[MACE-MPA-0 (machine-learned potential)] YAuAg in I4mm, No. 107: incompressibility = 85 GPa
[MACE-MPA-0 (machine-learned potential)] Hf2NbNi4Ge4 in Immm: incompressibility = 174 GPa
[PET-OMAD-S (machine-learned potential)] Au3Cu7 in C2/m, No. 12: incompressibility = 152 GPa
[r²SCAN] Sr4Sb2O in I4mm, No. 107: incompressibility = 42 GPa
[r²SCAN] Nb11Cr in Cmmm: incompressibility = 178 GPa
[WC] CrCd3 in Pm-3m, No. 221 (remark: not the ground state): incompressibility = 75 GPa
[r²SCAN] Ta2NbMo5 in I4/mmm: incompressibility = 245 GPa
[rVV10] C10H10Br2CdN6O2 in P-1, No. 2: incompressibility = 20 GPa
[r²SCAN] Mn3Fe2Pd in P3m1, No. 156 (remark: not the ground state): incompressibility = 101 GPa
[MACE-MPA-0 (machine-learned potential)] MnFe2PdPt2 in P4mm, on the lattice of MnFe2PdNi2: incompressibility = 314 GPa
[PET-OMat-S (machine-learned potential)] MgPd4Zn2Ga in Amm2: incompressibility = 127 GPa
[r²SCAN] Al6Ge5 in R-3c, No. 167: incompressibility = 75 GPa
[GGA-PBEsol] ZrCoNi in Cmcm, No. 63: incompressibility = 187 GPa
[MACE-MPA-0 (machine-learned potential)] CaZrIrAl in F-43m, No. 216: incompressibility = 147 GPa
[r²SCAN] MgSc4Ag2Zn in R-3m, No. 166: incompressibility = 76 GPa
[GGA-PBEsol] Li2VF6 in P-31m: incompressibility = 65 GPa